Simulation summary

Compound; System; Theory; Remark; Ionisation energy (from the bulk band edge, mean of both faces) [eV]
Pca2_1 Hf₀.₅Zr₀.₅O₂ (110) slab in vacuum (4 cation layers); [001] polar axis, Hf and Zr on alternating atomic planes, pristine surfaces; one-shot HSE06 on r2SCAN+rVV10 orbitals and geometries; "this method missed its lab check; the k-mesh can miss a band edge"; 6.92